Compound & Symmetry & Functional & Remark & Result \\
\hline
FeZn$_{5}$ & Cmmm & r²SCAN & metallic, and in good metals electrons carry most of the heat & bulk over shear modulus 1.87; longitudinal sound speed 4.87 km/s; transverse sound speed 2.72 km/s; mean sound speed 3.03 km/s; Debye temperature 380 K; minimum lattice thermal conductivity 1.0 W/(m K) \\
KLiI2 & Cmcm & r2SCAN+rVV10 & - & electron mass (along a) 0.33 m_e; electron mass (along b) 0.35 m_e; electron mass (along c) 0.35 m_e \\
ZnAl & R-3m & r²SCAN & - & interband ε2 (0.5 eV) 115; interband ε2 (0.75 eV) 72; interband ε2 (1 eV) 49; interband ε2 (1.25 eV) 40; interband ε2 (1.5 eV) 43; interband ε2 (2 eV) 32 \\
Sc$_{4}$HfPt$_{5}$ & P4/mmm & r²SCAN & - & mean Bader charge (Sc) 1.68 e; mean Bader charge (Hf) 1.87 e; mean Bader charge (Pt) -1.72 e \\
LaRu$_{2}$Ge$_{2}$ & I4/mmm & r²SCAN & - & elastic constant (C11) 223 GPa; elastic constant (C12) 109 GPa; elastic constant (C13) 75.4 GPa; elastic constant (C33) 171 GPa; elastic constant (C44) 62.0 GPa; elastic constant (C66) 92.3 GPa \\
Y6PtTe2 & P-62m & r2SCAN+rVV10 & - & log moment slope with log volume 1.17; hydrostatic bulk modulus 66.1 GPa \\
BaAuSn$_{2}$ & Cmcm & r²SCAN & - & plasma frequency 3.91 eV; rms Fermi velocity 7.10 ×10⁵ m/s; resistivity times mean free path 23.9 ×10⁻¹⁶ Ω m²; lowest plasma frequency 2.28 eV; highest plasma frequency 4.65 eV; resistivity times mean free path along best axis 17.1 ×10⁻¹⁶ Ω m² \\
LiNpICl$_{4}$ & C2/m & HSE & - & theoretical band gap 2.4 eV \\
Sc$_{2}$Nb$_{4}$Al$_{3}$C$_{3}$ & C2/c & r²SCAN & - & nearest neighbours (Nb–C) 2.15 Å; nearest neighbours (Sc–C) 2.32 Å; nearest neighbours (Al–Al) 2.76 Å \\
BaCa$_{2}$La & P4/mmm & r²SCAN & - & states at the Fermi level 0.95 per eV per atom \\
KTl$_{2}$RhBr$_{6}$ & P2$_{1}$/c & r2SCAN+rVV10 & - & field gradient Vzz (K) 1.13 ×10²¹ V/m²; field gradient's asymmetry (K) 0.28; quadrupole coupling size (K) 1.65 MHz; highest NQR line (K) 0.836 MHz; field gradient Vzz (Tl) -3.56 ×10²¹ V/m²; field gradient's asymmetry (Tl) 0.72 \\
Sr$_{2}$HfTaO$_{6}$ & Fm$\bar{3}$m & r²SCAN & - & mean Bader charge (Sr) 1.63 e; mean Bader charge (Hf) 2.54 e; mean Bader charge (Ta) 2.74 e; mean Bader charge (O) -1.42 e \\
UWO$_{5}$ & P222$_{1}$ & r2SCAN+U & - & field gradient Vzz (W) 39.9 ×10²¹ V/m²; field gradient's asymmetry (W) 0.31 \\
Y$_{2}$OSe$_{2}$ & Pnma & r²SCAN & - & r2SCAN gap without the coupling 2.19 eV \\
La$_{2}$CuTiSe$_{5}$ & Cmc2$_{1}$ & r²SCAN & - & nearest neighbours (Cu–Se) 2.39 Å; nearest neighbours (Ti–Se) 2.47 Å; nearest neighbours (La–Se) 3.02 Å \\
NiRhPtZn & I$\bar{4}$m2 & r²SCAN & - & net magnetic moment 0.4 μB/atom \\